Simulation summary

Formula  Space group  Functional  Remark  Result
C20H22N2NiO10S2  P-1  r²SCAN+rVV10  -  C24 1.9 GPa; C25 -1.5 GPa; C26 -7.9 GPa; C34 15.0 GPa; C35 -7.6 GPa; C36 -14.8 GPa
Pd₄Au₃Sb  I4/mmm, tetragonal  DFT (r2SCAN)  elastically unstable  C11 243 GPa; C12 82.0 GPa; C13 140 GPa; C33 211 GPa; C44 41.4 GPa; C66 -4.1 GPa
La₂MgIr₂  C2/c, monoclinic  DFT (r2SCAN)  -  C11 122 GPa; C12 55.8 GPa; C13 65.0 GPa; C22 116 GPa; C23 75.1 GPa; C33 123 GPa
ZrVO₄  P2/c, monoclinic  r²SCAN+U  -  C46 -0.3 GPa
Ca₂AuP  P2₁/m, monoclinic  DFT (r2SCAN)  -  C44 45.5 GPa; C55 29.7 GPa; C66 38.3 GPa; C15 11.8 GPa; C25 -2.8 GPa; C35 -8.7 GPa
Fe₁₃Si₂  P-1, triclinic  DFT (r2SCAN)  -  C11 290 GPa; C12 123 GPa; C13 114 GPa; C22 266 GPa; C23 107 GPa; C33 296 GPa
BaAg₂SnSe₄  I222, orthorhombic  r²SCAN+rVV10  -  C44 13.4 GPa; C55 15.3 GPa; C66 19.4 GPa
Pr₅Si₃  I4/mcm, tetragonal  DFT (r2SCAN)  -  C11 120 GPa; C12 40.5 GPa; C13 37.9 GPa; C33 71.7 GPa; C44 31.3 GPa; C66 36.0 GPa
KNa2FeO3  Pnma  r²SCAN+U  -  C11 109 GPa; C12 43.0 GPa; C13 35.5 GPa; C22 111 GPa; C23 40.5 GPa; C33 91.4 GPa
Ba(PF6)2  P1  r²SCAN+rVV10  -  C24 -1.6 GPa; C25 -3.9 GPa; C26 0.1 GPa; C34 0.8 GPa; C35 1.4 GPa; C36 0.9 GPa
C₁₆H₂₆Cl₄N₂O₈Pt  P-1, triclinic  r²SCAN+rVV10  -  C24 3.5 GPa; C25 -1.3 GPa; C26 3.4 GPa; C34 4.6 GPa; C35 -6.2 GPa; C36 -1.3 GPa
CuAu2Sn4  C2/m  DFT (r2SCAN)  -  C11 121 GPa; C12 58.7 GPa; C13 38.0 GPa; C22 103 GPa; C23 51.4 GPa; C33 147 GPa
NaMg₃AlMo₅O₂₀  P-1, triclinic  DFT (r2SCAN)  -  C11 163 GPa; C12 41.3 GPa; C13 30.3 GPa; C22 143 GPa; C23 36.4 GPa; C33 113 GPa
Ti₃Nb₄Mo₂  C2/m, monoclinic  DFT (r2SCAN)  -  C11 199 GPa; C12 137 GPa; C13 132 GPa; C22 252 GPa; C23 127 GPa; C33 233 GPa
Zr₂SeS₃  Pmn2₁, orthorhombic  r²SCAN+rVV10  -  C11 134 GPa; C12 27.9 GPa; C13 8.8 GPa; C22 133 GPa; C23 9.0 GPa; C33 34.1 GPa
Bi2FeF8  C2/m  r²SCAN+U  -  C11 117 GPa; C12 23.2 GPa; C13 46.5 GPa; C22 176 GPa; C23 60.9 GPa; C33 99.2 GPa